| crystal | symmetry | theory | result |
|---|---|---|---|
| Ga4Pd5La2 | Fmmm, orthorhombic | r²SCAN | mean Bader charge (La) 1.60 e; mean Bader charge (Pd) -0.78 e; mean Bader charge (Ga) 0.18 e |
| Cs5S3 | I4/m, tetragonal | HSE06 | calculated least direct gap 2.43 eV; calculated band gap with spin-orbit coupling 2.42 eV |
| C17H18OS2 | Iba2, orthorhombic | r²SCAN+rVV10 | mean Bader basin volume (C) 10.7 Å³; mean Bader basin volume (H) 6.9 Å³; mean Bader basin volume (O) 16.0 Å³; mean Bader basin volume (S) 25.7 Å³ |
| Zr2Cu3 | P4/nmm | r²SCAN | net magnetic moment 0.0 μB/atom |